α-cristobalite SiO2(101) with 4.9 single silanols per nm², surface O atom (bonded to H and Si, and to Ru of the adsorbate; level with the adsorbate-free surface's top heavy atom) beside the adsorbed product of the step O-H* + Ru(EtCp)(dmpd) → O-Ru(EtCp)* + Hdmpd (dmpd = 2,4-dimethylpentadienyl), coverage 0.61 per nm²
functional: r2SCAN+rVV10
remark: the product may have lower forms
bond length d(O-H): 0.96 Å
bond length d(O-Si): 1.66 Å
oxygen–ruthenium bond distance to the adsorbate: 2.31 Å